First-principles data

formula  symmetry  system  method  result
Co₆VZr  P6₃/mmc  -  PBE  energy of formation -0.1 eV/atom
Bi₂TlRbO₄  C2  +2% uniaxial strain along [100]  PBE  volume 24 Å³/atom
Ti₃N₂O₃  Cmc2₁  +1.6% biaxial strain in the (001) plane  PET-OMat-S (machine-learned potential)  energy relative to the unstrained cell 6.641 meV/atom; mean in-plane stress, positive in tension 5.568 GPa
Hg₃Sb₂  Pn3̄m  -  SevenNet-l3i5 (machine-learned potential)  volume 34 Å³/atom